| crystal | symmetry | case | theory | energy relative to the unstrained structure [meV atom⁻¹] | σ_uniaxial (tensile > 0) [GPa] |
|---|---|---|---|---|---|
| In6P3AsSb2 | P3m1 | -1.5% uniaxial strain along [1-100], other dimensions held | r²SCAN+D3(BJ)-ATM+SOC | 2.032 | -1.521 |